| crystal | space group | system | theory | remark | surface energy [J/m2] |
|---|---|---|---|---|---|
| trigonal InBSb2 | P3m1 | (11-20) surface, film thickness 6.1 Å | PBEsol | - | 0.11 |
| AlB3P2As2 | P3m1 | (11-20) surface, 6.7 Å film | PBEsol | - | 0.73 |
| tetragonal CuPt2Ti | P4/mmm | (110) surface, film thickness 11.4 Å | optB88-vdW | doubtful: it includes the strain energy of another functional's geometry | 1.59 |
| TiMo2 | I4/mmm | (110) surface, 11.0 Å film | HSE06 | doubtful: it includes the strain energy of another functional's geometry | 2.68 |
| tetragonal Ni5Pd2Fe | I4/mmm | (100) surface, film thickness 3.6 Å | HSE06 | doubtful: it includes the strain energy of another functional's geometry | 1.57 |
| tetragonal Rh2HfY2 | P4/mbm | (100) surface, film thickness 13.9 Å | vdW-DF-cx | doubtful: it includes the strain energy of another functional's geometry | 2.15 |
| trigonal TlMgCsCl6 | P312 | (11-20) surface, film thickness 13.3 Å | r2SCAN+SOC | doubtful: it includes the strain energy of another functional's geometry | 0.17 |
| tetragonal Al2AuSc3 | P4/mmm | (110) surface, film thickness 12.0 Å | r2SCAN+SOC | - | 1.36 |
| tetragonal AlNi7 | I4/mmm | (100) surface, film thickness 8.7 Å | EAM (force field) | - | 2.05 |
| tetragonal Ru2USi2 | I4/mmm | (100) surface, film thickness 4.1 Å | PBEsol+SOC | not the ground state | 2.35 |
| tetragonal Nb3Ti4 | I4/mmm | (101) surface, film thickness 9.7 Å | PBEsol | - | 2.17 |
| MgYAl4 | Immm | (100) surface, 4.5 Å film | HSE06 | doubtful: it includes the strain energy of another functional's geometry | 1.14 |
| monoclinic Sc3SiTe2 | C2/m | (010) surface, film thickness 12.0 Å | PET-OMat-S (machine-learned potential) | - | 1.26 |
| hexagonal Pd5Ir | P-6m2 | (11-20) surface, film thickness 8.2 Å | PBEsol | - | 2.09 |
| tetragonal Pd8Mg | I4/mmm | (100) surface, film thickness 12.4 Å | HSE06 | doubtful: it includes the strain energy of another functional's geometry | 1.59 |
| Sr2Pt2Al3 | C2/m | (001) surface, 12.9 Å film | PBEsol | - | 1.14 |